1. HfPt2S3Se3 (P3m1): r2SCAN+D3(BJ) mean electron effective mass 0.42 electron masses
2. MnFe2Ni intermetallic (P4/mmm), +1.6% biaxial strain in the (001) plane: DFT (r2SCAN) net magnetic moment 2.49 μB per atom
3. Mo5V intermetallic (C2/m): DFT (r2SCAN) volume 15.3 Å³ per atom
4. Mn2CoPt2Ni intermetallic (P4mm): DFT (r2SCAN) (remark: not the ground state) formation energy -0.35 eV per atom